When a (010)-oriented W11HfLu7SbO48 surface (P1) is calculated with r²SCAN, the surface energy σ is 0.5 J/m2.
When a (110)-oriented tetragonal SiS2 surface (I-42d) is calculated with r2SCAN+rVV10, the surface energy σ is 0.8 J/m2.
When a (0001)-oriented PtBaSb surface (P6_3/mmc) is calculated with r²SCAN, the surface energy σ is 0.8 J/m2.
We ran r²SCAN on a (331)-oriented BeIr2Fe surface (Fm-3m) and found that its surface energy σ is 3.0 J/m2.
We ran r2SCAN+rVV10 on a (001)-oriented AlSr3LiSb2Se2 surface (P2_1/c) and found that its surface energy σ is 0.6 J/m2.
We ran r²SCAN on a (001)-oriented SrLi2Br4 surface (Imma) and found that its surface energy σ is 0.2 J/m2.
We ran r²SCAN on a (102)-oriented SnBeMg15Si15As24P8 surface (P1) and found that its surface energy σ is 0.8 J/m2.
We ran r²SCAN on a (010)-oriented Ti3Sc2Ge4 surface (Pnma) and found that its surface energy σ is 1.5 J/m2.
We ran r²SCAN on the (101) surface of TlBa4InTa2O12 (I41/a) and found that its surface energy σ is 1.2 J/m2.
When the (101) surface of Li6MgTe4 (P-4m2) is calculated with r²SCAN (remark: may be polar), the surface energy σ is 0.4 J/m2.
When the (211) surface of Mg2CdTe3 (P42/mmc) is calculated with r2SCAN+rVV10, the surface energy σ is 0.3 J/m2.
We ran GGA-PBEsol on a (013)-oriented W4Y5LaSb2O24 surface (P2) and found that its surface energy σ is 0.7 J/m2.
When a (01-1)-oriented In2PbSrGe8N14 surface (P1) is calculated with r²SCAN, the surface energy σ is 1.6 J/m2.
We ran r²SCAN on a (001)-oriented Pd3B surface (P2_1/c) and found that its surface energy σ is 1.4 J/m2.
We ran r²SCAN on the (10-1) surface of BeGe20Si10N40 (Pm) (remark: may be polar) and found that its surface energy σ is 2.1 J/m2.
We ran r2SCAN+rVV10 on a (0001)-oriented Cd2Sb2Se3S2 surface (R3m) and found that its surface energy σ is 0.2 J/m2.
When a (100)-oriented InAs surface is calculated with r2SCAN+rVV10, the surface energy σ is 0.9 J/m2. In experiments on InAs (F-43m), the surface energy is 0.43 J/m² (single crystal, (110) face, indentation).
We ran r²SCAN on a (111)-oriented NbSbO5 surface (Cc) (remark: may be polar) and found that its surface energy σ is 1.2 J/m2.
When a (001)-oriented LuCaSi2 surface (Pmmn) is calculated with r²SCAN, the surface energy σ is 0.5 J/m2.
When a (061)-oriented C49 ZrSi2 surface is calculated with r²SCAN, the surface energy σ is 1.5 J/m2.
When a (0001)-oriented Y5Ge3C surface (P6_3/mcm) (another cut) is calculated with GGA-PBEsol, the surface energy σ is 1.2 J/m2.
We ran r²SCAN on a (111)-oriented Re2VTi3O surface (Fd-3m) and found that its surface energy σ is 2.5 J/m2.
When a (01-18)-oriented Th3SrN4 surface (R-3m) is calculated with r²SCAN, the surface energy σ is 1.0 J/m2.
When a (100)-oriented Tl2CS3 surface (C2/c) is calculated with r2SCAN+rVV10, the surface energy σ is 0.2 J/m2.